Formula  Space group  Case  Functional  Remark  Result
VMoS4F  P-1  -  r2SCAN+rVV10  the magnetic order is undecided  total magnetic moment per atom 0.21 μ_B/atom
H$_6$SrTa$_2$(311)  No. 227  -  r²SCAN  -  specific surface energy 1.04 J m⁻²
Ir$_2$OS$_3$  No. 61  -  r2SCAN+rVV10  -  mass per unit volume 9.27 g/cm3; energy above the lowest-energy combination of other phases 86 meV/atom; energy of cohesion 5.12 eV per atom
AgMoSi$_2$  No. 99  -  r²SCAN  -  volume per atom 14.7 Å³/atom
B$_6$CoScV  No. 55  -  r²SCAN  -  bulk modulus B$_0$ 256 GPa
GeTa$_7$  No. 210  spin-paired calculation  r²SCAN  -  theoretical E$_g$ 0.00 eV
Cd$_3$Cu$_2$O$_5$  No. 15  -  spin-polarised G₀W₀@HSE06  -  onset of empty d states above E$_C$ in HSE06-based G0W0 1.76 eV
CrF$_7$Mo  No. 4  -  r2SCAN+U  -  total magnetic moment per atom 0.00 μ_B/atom
Fe$_2$O$_6$SrTe  No. 36  -  r²SCAN  -  mass per unit volume 5.34 g/cm3; energy above the lowest-energy combination of other phases 53 meV/atom; energy of cohesion 4.89 eV per atom
VMnB2  Amm2  (113) surface  r²SCAN  -  specific surface energy 3.24 J m⁻²
N$_2$O$_6$Sn  No. 29  -  r2SCAN+rVV10  -  ΔH$_f$ -0.73 eV per atom
MoNTa$_2$  No. 129  -  r²SCAN  -  mass per unit volume 14.31 g/cm3; energy above the lowest-energy combination of other phases 124 meV/atom; energy of cohesion 7.25 eV per atom; N(E$_F$) 0.59 per eV per atom
Rb$_2$Sb$_2$Te$_5$Zn  No. 12  -  HSEsol  -  ΔH$_f$ -0.57 eV per atom
Cr$_2$O$_6$U  No. 162  -  r²SCAN  -  shear modulus 87 GPa; E-modulus 231 GPa
Bi$_2$CaGe$_2$  No. 2  -  r²SCAN  -  volume per atom 29.3 Å³/atom
Co$_3$SiY  No. 107  -  r²SCAN  -  ΔH$_f$ -0.35 eV per atom